{"formula": "rhombohedral Hg₃GeF₆", "sg": "No. 148", "xc": "rev-vdW-DF2", "net magnetic moment [μB/atom]": 0.00}
{"formula": "orthorhombic PbCN₂", "sg": "No. 62", "xc": "r2SCAN+rVV10", "net magnetic moment [μB/atom]": 0.00}
{"formula": "cubic La₃Ag₃Sb₄", "sg": "No. 220", "xc": "r2SCAN", "net magnetic moment [μB/atom]": 0.00}
{"formula": "hexagonal Ca₂CuPI₂", "sg": "No. 194", "xc": "r2SCAN+rVV10", "net magnetic moment [μB/atom]": 0.00}
{"formula": "trigonal RbNaAsH", "sg": "No. 156", "xc": "r2SCAN+rVV10", "net magnetic moment [μB/atom]": 0.00}
{"formula": "WBeB", "sg": "I41md", "xc": "PBEsol", "net magnetic moment [μB/atom]": 0.00}
{"formula": "monoclinic CsPdPb", "sg": "No. 11", "xc": "PBEsol", "net magnetic moment [μB/atom]": 0.00}
{"formula": "monoclinic Ra₂LaTaO₆", "sg": "No. 12", "xc": "r2SCAN", "net magnetic moment [μB/atom]": 0.00}